DFT results

Na3Sc2TiTe6 (space group C2/m) was studied in r²SCAN+rVV10, where its unsigned quadrupole coupling constant (QCC) of Ti equals 43.5 MHz and its maximum titanium nuclear quadrupole resonance (NQR) frequency equals 9.25 MHz.

Within r²SCAN, tetragonal BaCaMo2O8 (space group I-4m2, No. 119) is found to have an unsigned quadrupole coupling constant (QCC) of Ca of 0.715 MHz and a maximum calcium nuclear quadrupole resonance (NQR) frequency of 0.153 MHz.

monoclinic CuScCl4 (space group C2/c, No. 15) was studied in r²SCAN+rVV10, where its unsigned quadrupole coupling constant (QCC) of Sc equals 2.18 MHz and its maximum scandium nuclear quadrupole resonance (NQR) frequency equals 0.448 MHz.

Within r²SCAN+U, La3CoAl2O9 (space group P-3m1) is found to have an unsigned quadrupole coupling constant (QCC) of Al of 0.191 MHz and a maximum aluminum nuclear quadrupole resonance (NQR) frequency of 0.057 MHz.

Within r²SCAN, tetragonal ScTiCo4Al2 (space group P4/mmm, No. 123) is found to have an unsigned quadrupole coupling constant (QCC) of Ti of 2.24 MHz, a maximum titanium nuclear quadrupole resonance (NQR) frequency of 0.443 MHz, a principal EFG component Vzz at the Co site of 0.34 ×10²¹ V/m², an EFG asymmetry (Co) of 0.55, an unsigned quadrupole coupling constant (QCC) of Co of 3.47 MHz and a maximum cobalt nuclear quadrupole resonance (NQR) frequency of 0.720 MHz.

cubic Nd3Cu3Sb4 (space group I-43d, No. 220) was studied in r²SCAN, where its unsigned quadrupole coupling constant (QCC) of Sb equals 233 MHz and its maximum antimony nuclear quadrupole resonance (NQR) frequency equals 69.8 MHz.

Within r²SCAN, GdIr4B4 (space group P42/n) is found to have an unsigned quadrupole coupling constant (QCC) of B of 1.35 MHz and a maximum boron nuclear quadrupole resonance (NQR) frequency of 0.724 MHz.

Within r²SCAN, rhombohedral KCa3RhO6 (space group R-3c, No. 167) is found to have an unsigned quadrupole coupling constant (QCC) of Ca of 4.12 MHz, a maximum calcium nuclear quadrupole resonance (NQR) frequency of 0.841 MHz, a principal EFG component Vzz at the Rh site of -18.9 ×10²¹ V/m², an EFG asymmetry (Rh) of 0.00, a principal EFG component Vzz at the O site of 8.79 ×10²¹ V/m² and an EFG asymmetry (O) of 0.50.

GdCoSi3 (space group I4mm) was studied in r²SCAN, where its unsigned quadrupole coupling constant (QCC) of Co equals 18.1 MHz and its maximum cobalt nuclear quadrupole resonance (NQR) frequency equals 3.87 MHz.

Within r²SCAN+rVV10, Rb2Cu2CrTe4 (space group C2/m) is found to have an unsigned quadrupole coupling constant (QCC) of Cu of 13.6 MHz, a maximum copper nuclear quadrupole resonance (NQR) frequency of 7.72 MHz, a principal EFG component Vzz at the Cr site of 1.28 ×10²¹ V/m², an EFG asymmetry (Cr) of 0.34, an unsigned quadrupole coupling constant (QCC) of Cr of 4.65 MHz and a maximum chromium nuclear quadrupole resonance (NQR) frequency of 2.37 MHz.

hexagonal TiAuAl (space group P63/mmc, No. 194) was studied in r²SCAN, where its unsigned quadrupole coupling constant (QCC) of Al equals 12.0 MHz and its maximum aluminum nuclear quadrupole resonance (NQR) frequency equals 3.60 MHz.

tetragonal TaMo2Cr (space group P4mm, No. 99) was studied in r²SCAN, where its unsigned quadrupole coupling constant (QCC) of Cr equals 3.92 MHz and its maximum chromium nuclear quadrupole resonance (NQR) frequency equals 1.96 MHz.

Within r²SCAN+rVV10, monoclinic Tl4OIBr (space group P21/m, No. 11) is found to have an unsigned quadrupole coupling constant (QCC) of I of 135 MHz, a maximum iodine nuclear quadrupole resonance (NQR) frequency of 39.3 MHz, a principal EFG component Vzz at the Br site of -2.65 ×10²¹ V/m², an EFG asymmetry (Br) of 0.28, an unsigned quadrupole coupling constant (QCC) of Br of 19.7 MHz and a maximum bromine nuclear quadrupole resonance (NQR) frequency of 10.0 MHz.

Within r²SCAN, tetragonal BaCu2As2 (space group P4/mmm, No. 123) is found to have an unsigned quadrupole coupling constant (QCC) of Cu of 5.96 MHz, a maximum copper nuclear quadrupole resonance (NQR) frequency of 2.99 MHz, a principal EFG component Vzz at the As site of 13.1 ×10²¹ V/m², an EFG asymmetry (As) of 0.00, an unsigned quadrupole coupling constant (QCC) of As of 98.6 MHz and a maximum arsenic nuclear quadrupole resonance (NQR) frequency of 49.3 MHz.

orthorhombic Ce3NiPt2InSn2 (space group Amm2, No. 38) was studied in r²SCAN, where its unsigned quadrupole coupling constant (QCC) of In equals 87.7 MHz, its maximum indium nuclear quadrupole resonance (NQR) frequency equals 14.6 MHz, its principal EFG component Vzz at the Sn site equals 10.1 ×10²¹ V/m² and its EFG asymmetry (Sn) equals 0.87.

Within r²SCAN+rVV10, triclinic C16H18ClNO2S (space group P-1, No. 2) is found to have an unsigned quadrupole coupling constant (QCC) of S of 30.4 MHz, a maximum sulfur nuclear quadrupole resonance (NQR) frequency of 15.4 MHz, a principal EFG component Vzz at the Cl site of 33.8 ×10²¹ V/m², an EFG asymmetry (Cl) of 0.03, an unsigned quadrupole coupling constant (QCC) of Cl of 66.9 MHz and a maximum chlorine nuclear quadrupole resonance (NQR) frequency of 33.4 MHz.

Within r²SCAN, monoclinic CaNb(PO4)2 (space group C2/m, No. 12) is found to have an unsigned quadrupole coupling constant (QCC) of Nb of 78.1 MHz, a maximum niobium nuclear quadrupole resonance (NQR) frequency of 12.8 MHz, a principal EFG component Vzz at the P site of -3.55 ×10²¹ V/m² and an EFG asymmetry (P) of 0.53.

Within r²SCAN, tetragonal ThMgSi2 (space group I41/amd, No. 141) is found to have an unsigned quadrupole coupling constant (QCC) of Mg of 1.34 MHz and a maximum magnesium nuclear quadrupole resonance (NQR) frequency of 0.397 MHz.

Within r²SCAN, tetragonal Nb2NiPd (space group P4/mmm, No. 123) is found to have an unsigned quadrupole coupling constant (QCC) of Ni of 5.58 MHz, a maximum nickel nuclear quadrupole resonance (NQR) frequency of 2.79 MHz, a principal EFG component Vzz at the Pd site of -2.90 ×10²¹ V/m², an EFG asymmetry (Pd) of 0.00, an unsigned quadrupole coupling constant (QCC) of Pd of 46.3 MHz and a maximum palladium nuclear quadrupole resonance (NQR) frequency of 13.9 MHz.

Within r²SCAN, orthorhombic LaPd5As2 (space group Immm, No. 71) is found to have an unsigned quadrupole coupling constant (QCC) of As of 52.7 MHz and a maximum arsenic nuclear quadrupole resonance (NQR) frequency of 29.5 MHz.

Within r²SCAN, Sr2NbN3 (space group C2/c) is found to have an unsigned quadrupole coupling constant (QCC) of Nb of 72.4 MHz and a maximum niobium nuclear quadrupole resonance (NQR) frequency of 12.1 MHz.

Within r²SCAN+rVV10, monoclinic C15H21BrO (space group P21, No. 4) is found to have an unsigned quadrupole coupling constant (QCC) of Br of 494 MHz and a maximum bromine nuclear quadrupole resonance (NQR) frequency of 247 MHz.

Within r²SCAN, MgNi5Ga2 (space group I4/mmm) is found to have an unsigned quadrupole coupling constant (QCC) of Ga of 7.57 MHz and a maximum gallium nuclear quadrupole resonance (NQR) frequency of 3.78 MHz.

monoclinic CoNiPd3 (space group P21/m, No. 11) was studied in r²SCAN, where its unsigned quadrupole coupling constant (QCC) of Ni equals 6.81 MHz and its maximum nickel nuclear quadrupole resonance (NQR) frequency equals 3.88 MHz.